When Ta4Ni5Ir3 in C2/m, No. 12 is calculated with DFT (PBEsol), the enthalpy of formation is -0.3 eV/atom.
We ran DFT (r2SCAN) on BaSrPb in F-43m, No. 216 and found that its hole eff. mass (directional harmonic avg.) is 0.565 m0, its polycrystalline shear modulus in the Voigt-Reuss-Hill approximation is 12.45 GPa, its Young's modulus (Voigt–Reuss–Hill average) is 31.56 GPa, its elastic stiffness coefficient c11 is 46.62 GPa and its elastic stiffness coefficient c12 is 10.59 GPa.
When RuAsO4 in I41md, No. 109 is calculated with hybrid DFT (HSE06), the calculated electronic band gap is 0.0 eV.
We ran DFT (r2SCAN) on Co4HfNbSi4 in Cmmm, No. 65 (+0.8% uniaxial strain parallel to [100]) (remark: without LO-TO splitting) and found that its highest-frequency Γ mode without LO–TO splitting is 546 cm⁻¹.
We ran BEEF-vdW on BeAg2SiS4 in I-42m and found that its V/N is 20 Å³ per atom.
When TiCo2ZnGe2 in P-3m1 is calculated with DFT (PBEsol), the minimum optical phonon frequency ω_min at the Γ point (imaginary modes negative) is 145.0 cm⁻¹, the phonon-limited in-plane resistivity ρ_ab at 300 K is 41.44 micro-ohm cm, the c-axis electron-phonon resistivity at 300 K is 37.12 micro-ohm cm, the dimensionless electron–phonon coupling λ_el-ph is 0.387 and the electron MFP at 300 K is 4.015 nm.
We ran hybrid DFT (HSE06) on Pb7Si in P-43m and found that its DOS near E_F (about ±0.2 eV) is 0.199 states/eV per atom.
When Mn2Ge2STe3 in R3m is calculated with DFT (r2SCAN) (remark: not the ground state), the V/N is 24 Å³ per atom.
When YCoH6 in R-3m, No. 166 is calculated with PET-OMat-S (machine-learned potential), the enthalpy of formation is -0.4 eV/atom.
When LuTi2InC in P4/mmm, No. 123 is calculated with PBEsol+DMFT, the maximum long-time d-shell magnetic moment in the paramagnetic phase is 0.252 μB, the largest instantaneous d-shell moment m_inst is 1.606 μB and the mass enhancement m*/m is 1.271.
When Ba3Ti2O6 in I4/mmm, No. 139 is calculated with PBEsol+DMFT, the maximum long-time d-shell magnetic moment in the paramagnetic phase is 0.257 μB, the largest instantaneous d-shell moment m_inst is 1.305 μB and the mass enhancement m*/m is 1.390.
We ran HSE12s on paramontroseite VO2 (-2.4% (010) biaxial strain) (remark: doubtful) and found that its calculated electronic band gap is 2.0 eV. As measured, unstrained VO2 (phase not stated) has an optical gap of 0.6 eV (semiconducting low-temperature phase, approximate, gradual absorption edge, optical absorption).